DFT results

Within HSE06, an N dangling bond (backed by two Si) with added H near the interface of Si3N4 on the polar faces of GaN (5.4 Å inside the a-Si3N4 layer, measured from interface 1 with the Ga-face (0001) of GaN) (remark: one site in one model; a lower structure may be missing; not checked against measurements) is found to have an EB for H relative to H_i 1.8 Å into a-Si3N4 (EF at GaN midgap, EB > 0 bound) of 0.64 eV and an E_bind(H) referenced to H interstitial 1.8 Å deep in a-Si3N4, EF = EC of GaN, positive for binding of 0.83 eV.